Calculations on tetragonal Ti3PdZn2 [P4/mmm, no. 123] with r²SCAN+rVV10 yield a mean surface energy of the equilibrium morphology of 2.08 J m-2, a flatness of the equilibrium crystal shape of 1, an equilibrium crystal shape (ECS) elongation of 1.03 and an energy of formation of a 5 nm nanocrystal of -0.090 eV atom⁻¹.
With DFT-r2SCAN, we obtain for monoclinic TiNb5C5 [Cm, no. 8] a mean surface energy of the equilibrium morphology of 2.02 J m-2, a Wulff area fraction of the main facet family of 65.8 %, a flatness of the equilibrium crystal shape of 1, an equilibrium crystal shape (ECS) elongation of 1.03, an equilibrium morphology sphericity of 0.81 and an energy of formation of a 5 nm nanocrystal of -0.547 eV atom⁻¹.
Calculations on rhombohedral Hf3ZrO [R3, no. 146] with DFT-r2SCAN yield a mean surface energy of the equilibrium morphology of 1.983 J m-2, a Wulff area fraction of the main facet family of 36 %, a flatness of the equilibrium crystal shape of 1.04, an equilibrium crystal shape (ECS) elongation of 1, an equilibrium morphology sphericity of 0.94 and an energy of formation of a 5 nm nanocrystal of -0.909 eV atom⁻¹.
Calculations on orthorhombic Ta2Si [Pnma, no. 62] with DFT-r2SCAN yield a mean surface energy of the equilibrium morphology of 2.578 J m-2, a Wulff area fraction of the main facet family of 34 %, a flatness of the equilibrium crystal shape of 1.03, an equilibrium crystal shape (ECS) elongation of 1, an equilibrium morphology sphericity of 0.94 and an energy of formation of a 5 nm nanocrystal of -0.250 eV atom⁻¹.
Calculations on cubic Ta3In [Pm-3n, no. 223] with DFT-r2SCAN yield a mean surface energy of the equilibrium morphology of 2.04 J m-2, a flatness of the equilibrium crystal shape of 1, an equilibrium crystal shape (ECS) elongation of 1, an equilibrium morphology sphericity of 0.97 and an energy of formation of a 5 nm nanocrystal of 0.367 eV atom⁻¹.
With r²SCAN+rVV10, we obtain for hexagonal Sc2BiSe [P-6m2, no. 187] a mean surface energy of the equilibrium morphology of 0.98 J m-2, a Wulff area fraction of the main facet family of 36 %, a flatness of the equilibrium crystal shape of 1, an equilibrium crystal shape (ECS) elongation of 1.06, an equilibrium morphology sphericity of 0.95 and an energy of formation of a 5 nm nanocrystal of -1.116 eV atom⁻¹.
Calculations on HfZr2C2 [C2/m] with DFT-PBEsol yield a mean surface energy of the equilibrium morphology of 2.14 J m-2, a Wulff area fraction of the main facet family of 51.5 %, a flatness of the equilibrium crystal shape of 1.03, an equilibrium crystal shape (ECS) elongation of 1.05, an equilibrium morphology sphericity of 0.87 and an energy of formation of a 5 nm nanocrystal of -0.563 eV atom⁻¹.
With DFT-r2SCAN, we obtain for monoclinic MgIrO4 [P2/c, no. 13] a mean surface energy of the equilibrium morphology of 1.022 J m-2, a Wulff area fraction of the main facet family of 29 %, a flatness of the equilibrium crystal shape of 1.04, an equilibrium crystal shape (ECS) elongation of 1.37, an equilibrium morphology sphericity of 0.91 and an energy of formation of a 5 nm nanocrystal of -1.368 eV atom⁻¹.
Calculations on rhombohedral InSnO2 [R-3m, no. 166] with DFT-PBEsol yield a mean surface energy of the equilibrium morphology of 0.579 J m-2, a Wulff area fraction of the main facet family of 71 %, a flatness of the equilibrium crystal shape of 1, an equilibrium crystal shape (ECS) elongation of 1.01, an equilibrium morphology sphericity of 0.89 and an energy of formation of a 5 nm nanocrystal of -1.220 eV atom⁻¹.
Calculations on trigonal BiTi2O6 [P-31m, no. 162] with DFT-r2SCAN yield a mean surface energy of the equilibrium morphology of 0.733 J m-2, a flatness of the equilibrium crystal shape of 1.7, an equilibrium crystal shape (ECS) elongation of 1, an equilibrium morphology sphericity of 0.89 and an energy of formation of a 5 nm nanocrystal of -2.496 eV atom⁻¹.
With rev-vdW-DF2, we obtain for tetragonal Nb3Se2 [I4/mmm, no. 139] a mean surface energy of the equilibrium morphology of 0.53 J m-2, a Wulff area fraction of the main facet family of 72 %, a flatness of the equilibrium crystal shape of 5.31, an equilibrium crystal shape (ECS) elongation of 1, an equilibrium morphology sphericity of 0.61 and an energy of formation of a 5 nm nanocrystal of -0.493 eV atom⁻¹.
With DFT-r2SCAN, we obtain for tetragonal ZrTi2Co [P4/mmm, no. 123] a mean surface energy of the equilibrium morphology of 1.85 J m-2, a Wulff area fraction of the main facet family of 37 %, a flatness of the equilibrium crystal shape of 1.12, an equilibrium crystal shape (ECS) elongation of 1, an equilibrium morphology sphericity of 0.94 and an energy of formation of a 5 nm nanocrystal of 0.105 eV atom⁻¹.
Calculations on cubic YSc3O6 [Ia-3, no. 206] with DFT-r2SCAN yield a mean surface energy of the equilibrium morphology of 1.07 J m-2, a Wulff area fraction of the main facet family of 100 %, a flatness of the equilibrium crystal shape of 1, an equilibrium crystal shape (ECS) elongation of 1, an equilibrium morphology sphericity of 0.846 and an energy of formation of a 5 nm nanocrystal of -3.710 eV atom⁻¹.
With DFT-r2SCAN, we obtain for ZrCoGe3 [Cmmm] (remark: with most of the surface rearranged) a mean surface energy of the equilibrium morphology of 1.188 J m-2, a Wulff area fraction of the main facet family of 60 %, a flatness of the equilibrium crystal shape of 1.03, an equilibrium crystal shape (ECS) elongation of 1.06, an equilibrium morphology sphericity of 0.93 and an energy of formation of a 5 nm nanocrystal of -0.203 eV atom⁻¹.
Calculations on monoclinic Sc5N4 [C2/m, no. 12] with DFT-r2SCAN yield a mean surface energy of the equilibrium morphology of 1.37 J m-2, a Wulff area fraction of the main facet family of 67 %, a flatness of the equilibrium crystal shape of 1.008, an equilibrium crystal shape (ECS) elongation of 1.03, an equilibrium morphology sphericity of 0.81 and an energy of formation of a 5 nm nanocrystal of -1.792 eV atom⁻¹.
With r²SCAN+rVV10, we obtain for tetragonal Sr9Sn3O2 [P4/mmm, no. 123] (remark: with most of the surface rearranged) a mean surface energy of the equilibrium morphology of 0.72 J m-2, a Wulff area fraction of the main facet family of 31 %, a flatness of the equilibrium crystal shape of 1.128, an equilibrium crystal shape (ECS) elongation of 1, an equilibrium morphology sphericity of 0.94 and an energy of formation of a 5 nm nanocrystal of -1.200 eV atom⁻¹.
With r²SCAN+rVV10, we obtain for BiSnO2Br [Cmcm] a mean surface energy of the equilibrium morphology of 0.52 J m-2, a Wulff area fraction of the main facet family of 25 %, a flatness of the equilibrium crystal shape of 1.02, an equilibrium crystal shape (ECS) elongation of 1.24, an equilibrium morphology sphericity of 0.96 and an energy of formation of a 5 nm nanocrystal of -1.245 eV atom⁻¹.
With r²SCAN+rVV10, we obtain for trigonal Sc3GeTe2 [P-3m1, no. 164] a mean surface energy of the equilibrium morphology of 0.75 J m-2, a Wulff area fraction of the main facet family of 93 %, a flatness of the equilibrium crystal shape of 1.014, an equilibrium crystal shape (ECS) elongation of 1, an equilibrium morphology sphericity of 0.82 and an energy of formation of a 5 nm nanocrystal of -1.083 eV atom⁻¹.
Calculations on double perovskite La2NiOsO6 with DFT-r2SCAN yield a mean surface energy of the equilibrium morphology of 1.344 J m-2, a Wulff area fraction of the main facet family of 18 %, a flatness of the equilibrium crystal shape of 1.04, an equilibrium crystal shape (ECS) elongation of 1.05, an equilibrium morphology sphericity of 0.95 and an energy of formation of a 5 nm nanocrystal of -2.326 eV atom⁻¹.
Calculations on orthorhombic Hf2HgN [Cmcm, no. 63] with DFT (LDA) yield a mean surface energy of the equilibrium morphology of 1.79 J m-2, a Wulff area fraction of the main facet family of 27 %, a flatness of the equilibrium crystal shape of 1.35, an equilibrium crystal shape (ECS) elongation of 1.06, an equilibrium morphology sphericity of 0.91 and an energy of formation of a 5 nm nanocrystal of -0.996 eV atom⁻¹.
Calculations on Tl2Mo2TeO9 [C2/c] with r²SCAN+rVV10 yield a mean surface energy of the equilibrium morphology of 0.36 J m-2, a Wulff area fraction of the main facet family of 44 %, a flatness of the equilibrium crystal shape of 1.73, an equilibrium crystal shape (ECS) elongation of 1.01, an equilibrium morphology sphericity of 0.85 and an energy of formation of a 5 nm nanocrystal of -1.644 eV atom⁻¹.
With r²SCAN+rVV10, we obtain for tetragonal CuIn3As2Se2 [P-4m2, no. 115] (face: (1 1 4)) a mean surface energy of the equilibrium morphology of 0.55 J m-2, a Wulff area fraction of the main facet family of 34 %, a flatness of the equilibrium crystal shape of 1.76, an equilibrium crystal shape (ECS) elongation of 1, an equilibrium morphology sphericity of 0.88 and an energy of formation of a 5 nm nanocrystal of -0.316 eV atom⁻¹.
With DFT-r2SCAN, we obtain for monoclinic Y5Te7 [C2/m, no. 12] a mean surface energy of the equilibrium morphology of 0.38 J m-2, a Wulff area fraction of the main facet family of 55 %, a flatness of the equilibrium crystal shape of 1.116, an equilibrium crystal shape (ECS) elongation of 1.14, an equilibrium morphology sphericity of 0.84 and an energy of formation of a 5 nm nanocrystal of -1.559 eV atom⁻¹.
With r²SCAN+rVV10, we obtain for trigonal Pt2SnSe3 [P-3m1, no. 164] a mean surface energy of the equilibrium morphology of 0.681 J m-2, a Wulff area fraction of the main facet family of 20 %, a flatness of the equilibrium crystal shape of 1.96, an equilibrium crystal shape (ECS) elongation of 1, an equilibrium morphology sphericity of 0.89 and an energy of formation of a 5 nm nanocrystal of -0.309 eV atom⁻¹.